Simulation summary

Crystal & Case & Theory & Remark & ¹⁷O NMR quadrupolar coupling parameter C_Q [MHz] & Asymmetry ηQ of the quadrupole coupling tensor \\
\hline
amorphous InGaZnO4 (cooled at 3 K/ps) & O atom (bonded to 1 In, 1 Ga and 2 Zn; 3.88 Å from the defect) at interstitial H (charge +1; as a hydroxyl; nearest metals Zn at 2.4 Å, Zn at 2.5 Å, In at 2.7 Å, Ga at 2.7 Å and Zn at 2.8 Å) & r2SCAN meta-GGA & such values missed their lab check; a learned potential made the glass; includes a lasting rearrangement of the glass & 1.82 & 0.87 \\